compound & method & magnetic moment per atom [μB/atom] \\
\hline
cubic perovskite PaRbO$_3$ & r2SCAN+rVV10 & 0.00 \\